Simulation summary

Within transition-state theory on r²SCAN+rVV10 (no better than guessing on published processes), the initial uptake of HfI4 with no inhibitor on bare Cu(111) versus amorphous Ta2O5 with 4.7 OH per nm² (precursor at 10 Pa) (remark: this method missed its lab check on sticking probabilities; first steps on ideal surfaces, not a film's selectivity; one patch of a glass that a learned potential made; the slab has a lower form; this approach missed its lab check on selectivity; uptake on Cu(111) may be too high; uptake on Ta2O5 may be too high) is found to have a decadic logarithm of the uptake rate ratio r(Cu(111))/r(Ta2O5) at 150 °C of 0.0, a decadic logarithm of the uptake rate ratio r(Cu(111))/r(Ta2O5) at 250 °C of 0.0 and a decadic logarithm of the uptake rate ratio r(Cu(111))/r(Ta2O5) at 350 °C of 0.0.